Simulation summary

tetragonal MgPaF$_{6}$ [I4/m, tetragonal]; DFT (r2SCAN); electron density-of-states effective mass: 18 m0; conduction band effective density of states N$_{c}$ at 300 K: 1.9e+21 cm^-3; separation between the lowest conduction band and the next one of the same spin: 0.00 eV; ΔE from CBM to opposite-spin CBM: 0.10 eV; hole DOS effective mass: 34 m0; N$_{V}$ (300 K): 5e+21 cm^-3
tetragonal La$_{8}$Ge$_{5}$Te [I$\bar{4}$, tetragonal]; DFT (r2SCAN); formation energy from the elements: -1.07 eV atom⁻¹
orthorhombic Si$_{2}$Te [Cmcm, orthorhombic]; r2SCAN+rVV10; real permittivity ε′ at 633 nm: 13; absorptive part ε$_{2}$ of the complex permittivity for 633 nm light: 1.9
orthorhombic ordered Hf$_{1.5}$Zr$_{0.5}$Ge [Fmm2, orthorhombic]; DFT (r2SCAN); worst-axis ρ$_{0λ}$: 31.0 ×10⁻¹⁶ Ω m²
tetragonal VRu$_{2}$Pt [P4/mmm, tetragonal]; DFT (r2SCAN); 400–700 nm absorption cross section per volume of a sphere in water in the small-particle limit: 6.3 μm²/μm³; 700–1350 nm absorption cross section per volume of a sphere in water in the small-particle limit: 2.5 μm²/μm³
Ni2Si(P2O7)2 [C2/c]; hybrid DFT (HSE06); highest Ni on-site moment magnitude within atom-centered spheres: 1.74 Bohr magnetons
Bi2MgMnS4Cl2 [C2/m]; hybrid DFT (HSE06); computed band gap E$_{g}$: 2.45 eV
Hf2ZrPtAu2Al3 [Amm2]; DFT (r2SCAN); bare plasma frequency ω$_{pl}$: 2.72 eV; rms Fermi velocity ⟨v_F²⟩^(1/2): 4.21 ×10⁵ m/s; figure of merit ρ$_{0λ}$: 29.2 ×10⁻¹⁶ Ω m²; ω$_{p}$,min: 2.16 eV; largest intraband plasma frequency: 3.42 eV; resistivity × MFP along the best axis: 19.2 ×10⁻¹⁶ Ω m²
Sr2NiZn3Ge4 [P-4m2]; DFT (r2SCAN); 400–700 nm absorption cross section per volume of a sphere in water in the small-particle limit: 19 μm²/μm³; 700–1350 nm absorption cross section per volume of a sphere in water in the small-particle limit: 6.5 μm²/μm³
triclinic C$_{8}$H$_{18}$Cu$_{3}$N$_{12}$O$_{6}$S$_{2}$ [P$\bar{1}$, triclinic]; r2SCAN+rVV10; absolute difference between majority- and minority-spin VBM energies: 0.17 eV; energy of the other spin channel's band edge above the conduction band minimum: 2.61 eV
tetragonal MgHfZr$_{2}$C [P4/mmm, tetragonal]; DFT (r2SCAN); ⟨q$_{Bader}$⟩(Mg): 1.42 e; ⟨q$_{Bader}$⟩(Hf): 0.19 e; ⟨q$_{Bader}$⟩(Zr): 0.58 e; ⟨q$_{Bader}$⟩(C): -2.78 e
Mo2Cr3C2 [C2/m]; DFT (r2SCAN); main component V$_{zz}$ of the EFG tensor at Mo: -6.50 ×10²¹ V/m²; EFG asymmetry parameter η at the Mo site: 0.73; magnitude of the Mo quadrupole coupling constant: 3.46 MHz; highest NQR transition frequency for Mo: 0.956 MHz; main component V$_{zz}$ of the EFG tensor at C: 0.75 ×10²¹ V/m²; EFG asymmetry parameter η at the C site: 0.85
hexagonal ScTiSnN [P6$_{3}$mc, hexagonal]; DFT (r2SCAN); ⟨q$_{Bader}$⟩(Sc): 1.53 e; ⟨q$_{Bader}$⟩(Ti): 1.47 e; ⟨q$_{Bader}$⟩(Sn): -1.01 e; ⟨q$_{Bader}$⟩(N): -1.99 e
rhombohedral RbBS$_{2}$ [R$\bar{3}$c, rhombohedral]; r2SCAN+SOC; valence-band spin splitting: 0.00 meV; k-linear spin-splitting coefficient of the valence band: 0.00 eV Å; spin splitting of the conduction band: 0.00 meV; linear spin-splitting coefficient of the conduction band: 0.00 eV Å
trigonal CrNi$_{3}$Sb$_{4}$ [P$\bar{3}$m1, trigonal]; DFT (r2SCAN); μ$_{0M}$: 0.30 T; spin polarization ratio at the Fermi level: 12 %
cubic Hg$_{3}$(AsO$_{4}$)Br [P2$_{1}$3, cubic]; DFT (r2SCAN); 2p orbital population per O atom (occupied states): 5.1; normalized first moment of the occupied O 2p projected density of states about the VBM: -2.93 eV; 4p orbital population per Br atom (occupied states): 5.6; normalized first moment of the occupied Br 4p projected density of states about the VBM: -1.24 eV